Simulation summary

## orthorhombic SnGe3O8 (Immm), +2.4% strain along [010], no Poisson relaxation
PBEsol results
CBM effective mass: 0.19 m_e